Calculated properties

formula  case  functional  remark  result
C2 adsorbed on Ru(0001) precovered with 7.9 CO per nm²  1.02 nm² cell  r2SCAN+rVV10//rev-vdW-DF2  the same calculation in rev-vdW-DF2 missed its lab check on clean surfaces  formation energy (reference species: CH<sub>4</sub>(g), H<sub>2</sub>(g)) 3.73 eV; change in adsorption energy relative to the clean surface (positive = weaker binding) 0.60 eV
Ni(CH<sub>2</sub>CHCH) adsorbed on the Ni/Si-terminated NiSi(111) surface  -  optB88-vdW//rev-vdW-DF2  the same calculation in rev-vdW-DF2 missed its lab check  formation energy with Ni(s), CH<sub>4</sub>(g) and H<sub>2</sub>(g) as reference states 1.72 eV
Si vacancy near the interface of HfO2/SiO2 on Si0.75Ge0.25(001) strained to Si  1.7 Å into the Si0.75Ge0.25 from interface 1, the upper (001) face of Si0.75Ge0.25 against SiO2, at a site bonded to 1 Ge + 3 Si, Fermi level at the VBM of Si0.75Ge0.25, against Si  r²SCAN  one site in one model; a nearby site is lower; a lower state of another sort isn't counted; includes a wider rearrangement of the stack; not converged with the cell's size; not checked against measurements  E<sub>form</sub>(q = -2) 3.96 eV
Ta(HCl)NCl<sub>3</sub>/ε-TaN(10-11) (N-terminated surface)  -  r2SCAN+rVV10//rev-vdW-DF2  the same calculation in rev-vdW-DF2 missed its lab check; some starts fell apart, so it may be short-lived  ΔE<sub>form</sub> (ref. Ta(s), HCl(g), NH<sub>3</sub>(g), H<sub>2</sub>(g)) -7.83 eV
surface-bound Ta(CH<sub>3</sub>O)<sub>2</sub> on aluminum-terminated Al<sub>3</sub>Ta(110)  -  optB88-vdW//rev-vdW-DF2  the same calculation in rev-vdW-DF2 missed its lab check  ΔE<sub>form</sub> (ref. Ta(s), CH<sub>4</sub>(g), H<sub>2</sub>O(g), H<sub>2</sub>(g)) 0.23 eV
an interstitial O2 molecule in amorphous In-Ga-Zn oxide (In:Ga:Zn = 4:1:1)  at a site beside a void where it rests at charge 0 as a triplet O2 molecule, with O bonded to no metal, and O bonded to In at 2.48 Å, Fermi level at the conduction band minimum, against O2 gas  HSE06 (relaxed in HSE06)  a learned potential made the glass; not checked against measurements, and a related check on crystals missed; without dispersion; one site in one model; includes a lasting rearrangement of the glass  E<sub>form</sub>, charge state -1 0.91 eV; E<sub>form</sub>, charge state -2 0.61 eV
Ti(HBr)N adsorbed on the N/Ti-terminated TiN(100) surface  -  optB88-vdW//rev-vdW-DF2  the same calculation in rev-vdW-DF2 missed its lab check; some starts fell apart, so it may be short-lived  ΔE<sub>form</sub> (ref. Ti(s), HBr(g), NH<sub>3</sub>(g), H<sub>2</sub>(g)) 0.27 eV
amorphous indium zinc oxide (5:1 In:Zn) with one O replaced by F  at an O site originally bonded to In at 2.09 Å, In at 2.10 Å, In at 2.16 Å, Fermi level at the conduction band minimum, against ½F2 and ½O2  DD-PBE0  a learned potential made the glass; not checked against measurements; one site in one model; may include the glass's own relaxation; the ion has left its site, so it's more like an interstitial near a neutral vacancy  E<sub>form</sub>, charge state -1 0.60 eV